CH3CHCHC* → CH2CHCHC* + H* on θ-CuAl2(101) (Al/Cu-terminated); r2SCAN+rVV10//rev-vdW-DF2 (remark: not checked against measurements; the surface itself rearranges); energy change of the surface reaction, each species adsorbed on its own: 0.21 eV
surface reaction N2O* → NO* + N* over Mo(110) in the presence of 2.3 adsorbed acac groups per nm², 1.75 nm² cell, acac: acetylacetonate; rev-vdW-DF2 (remark: not checked against measurements; the layer rearranges into a higher form than its reference, and a lower one may exist; an adsorbed state may be short-lived; it may split as it lands; the layer has a lower arrangement that the search missed); energy change of the surface reaction, each species adsorbed on its own: -1.90 eV
a-SiO2 surface with an areal OH density of 4.1 × 10¹⁴ cm⁻², reaction O-H* + O-Nb(OEt)4* → (O)2Nb(OEt)3* + EtOH (later ligand exchange; following O-H* + Nb(OEt)5 → O-Nb(OEt)4* + EtOH; the grafted Nb is bonded to one O and one OH of the surface), 1.45 nm² cell; rev-vdW-DF2//r2SCAN+rVV10 (remark: not checked against measurements; one patch of a glass that a learned potential made); E(separated products) − E(initial state): 0.78 eV; reaction energy to the separated products, at the best site found: 0.59 eV; energy change to the adsorbed products, before desorption: -0.54 eV; E_des of the gas-phase product: 1.32 eV
hydroxylated α-Al2O3(0001), with 15.3 bridging OH per nm², reaction O-H* + Co(iPr-amd)2 → O-Co(iPr-amd)* + HiPr-amd (first ligand exchange; iPr-amd = N,N'-diisopropylacetamidinato), 1.37 nm² cell; r2SCAN+rVV10 (remark: not checked against measurements); ΔE_rxn from the separated reactants to the separated products: -0.07 eV; reaction energy from separated reactants to separated products, best site found: -0.61 eV; pre-desorption reaction energy, from separated reactants to adsorbed products: -1.15 eV; desorption energy of the gas-phase product: 1.08 eV
adsorbate-free Rh(111), reaction Me* → CH2* + H* (ligand's decomposition on a metal; following CH4 → Me* + H), 0.99 nm² cell; rev-vdW-DF2//r2SCAN+rVV10 (remark: not checked against measurements; its electronic state is in doubt; r2SCAN+rVV10's magnetism here may be an artefact; the initial surface has a lower form); E_rxn: -0.21 eV
surface reaction CH2NC* → CH2* + CN* on η2 CuAl(001) (Al/Cu termination, b < c < a setting); optB88-vdW//rev-vdW-DF2 (remark: not checked against measurements); energy change of the surface reaction, each species adsorbed on its own: -0.78 eV
the reaction CH2CCH2* → CH2CCH* + H* on Hf/N-terminated HfN(100); optB88-vdW//rev-vdW-DF2 (remark: not checked against measurements); energy change of the surface reaction, each species adsorbed on its own: 0.13 eV
reaction Ta(CH3C(CH2)(CH3)N)(N(CH3)2)3* → Ta(N(CH3)2)3* + CH3C(CH2)(CH3)N* on N-terminated ε-TaN(10-11); r2SCAN+rVV10//rev-vdW-DF2 (remark: this method puts whole depositions too far uphill); energy change of the surface reaction, each species adsorbed on its own: -1.18 eV
CHC(O)O(ads) → CC(O)O(ads) + H(ads) on the Ir(100) surface; rev-vdW-DF2 (remark: not checked against measurements); energy change of the surface reaction, each species adsorbed on its own: 0.23 eV
InF3(01-12), ligand transfer F* + TiCl4 → Cl* + TiFCl3, which hands Cl to a top In atom (originally bonded to 6 F; already with 2 Cl in place of as many F), 1.17 nm² cell; ωB97M-V//r2SCAN+rVV10 (remark: not checked against measurements; the ligand ends on another atom); ΔE_rxn (separated reactants → separated products): -0.27 eV
CCHCH2CHCCHCO(ads) → CHCCHCH2CHC(ads) + CO(ads) on Pt(111); r2SCAN+rVV10//rev-vdW-DF2 (remark: not checked against measurements); energy change of the surface reaction, each species adsorbed on its own: -0.38 eV
fluorinated monoclinic ZrO2(-111) surface at a F coverage of 18.0 nm⁻², ligand transfer F* + SiCl(CH3)3 → Cl* + SiF(CH3)3, which hands Cl to a top Zr atom (originally bonded to 5 F and 3 O), 1.33 nm² cell; r2SCAN+rVV10 (remark: not checked against measurements; other bonds change too; the product has a lower form; the starting site has a lower form; the surface is metastable, as it has a lower form); ΔE_rxn (separated reactants → separated products): 0.80 eV; desorption energy of the volatile product: 1.38 eV